First-principles data

We ran PBEsol+D3(BJ) on the Cu_Ca defect in Ca3PBr3 in Pm-3m (4.76% Cu) (remark: doubtful: the moment doesn't fit the electron count, so bands are partly filled on this k-mesh) and found that its total spin magnetic moment of the cell is 0.870 μB and its maximum local spin moment is 0.569 μB.
When BaSr3O8 in Pmm2 is calculated with SevenNet-0 (machine-learned potential), the G_VRH is 16.93 GPa, the polycrystalline Young's modulus (Hill) is 45.98 GPa, the frequency of the highest optical mode at Γ in the computed cell is 836.1 cm⁻¹, the Poisson's ratio (Hill) is 0.358, the polycrystalline longitudinal sound velocity is 4.469 km s⁻¹ and the polycrystalline transverse sound velocity is 2.102 km s⁻¹.
We ran GGA-PBEsol on a (110)-oriented film of Ti2TaMo3 (about 9 Å thick, with Nb for the outermost Ti) and found that its mean density of states in a window of roughly ±0.2 eV centred on E_F is 0.877 states/eV per atom.
When Au substituting for Ag in Ti3Ag in P4/nmm (1 in 8) is calculated with PET-OMat-S (machine-learned potential), the ΔE_sub is -0.61 eV.
When the H_i⁰ defect in YSc2PtGa3Ge2 in Amm2 (36-atom cell, from the pure elements) is calculated with TM (remark: doubtful: it includes the strain energy of another functional's geometry), the defect formation energy is 0.31 eV.
When the Al_Ga⁰ defect (site 1 of 2) in In4Ga2AlP7 in R3m (42-atom cell, from the pure elements) is calculated with r2SCAN+D3(BJ)-ATM, the defect formation energy is -0.47 eV.
We ran r2SCAN+D3(BJ)-ATM on the Ge_Al defect (site 2 of 3) in InAl3P3As in P1 (1 in 12) (remark: doubtful: it includes the strain energy of another functional's geometry) and found that its ΔE_sub is 2.32 eV.
When a (110)-oriented film of SrSc4Zn5 (about 7 Å thick (on the ordered crystal's own axes), with Ba for the outermost Sr) is calculated with vdW-DF3-opt1, the WF is 3.51 eV.
When the (110) surface of Mg2SeTe in P4/mmm (14.3 Å film) is calculated with mBEEF, the surface energy per unit area is 0.17 J/m^2.
We ran PET-MAD-S 1.6 (machine-learned potential) on vanadium at the W position (7-fold site) in MoW2O8 in Amm2 (1 in 6) and found that its ΔE_sub is -0.53 eV.
When the V_B⁰ defect in Mn3B2 in P4/mbm (40-atom cell) is calculated with r²SCAN, the maximum atomic displacement in the host lattice is 0.070 Å.
When the H_O defect in Ba2SrSeO6 in Fm-3m (1 in 24) is calculated with HSE06 (remark: doubtful: it includes the strain energy of another functional's geometry), the ΔE_sub is 4.36 eV.